Computed values

compound & symmetry & system & method & lattice strain Δd/d$_{0}$ of the (001) planes [%] \\
\hline
CrN$_{4}$Ti$_{4}$ & I4/m & (001)-plane biaxial strain: +3.6% & r2SCAN & -1.810 \\
Ga$_{4}$ScTa$_{2}$ & I4/mmm & (001)-plane biaxial strain: +1.5% & r2SCAN & -0.749 \\
Sb3S3O2 & I4/mmm & -1.5% biaxial strain in the (001) plane & r2SCAN+D3(BJ) & 1.057 \\
IrMn & P4/mmm & +1.5% biaxial strain in the (001) plane & PBEsol & -1.263 \\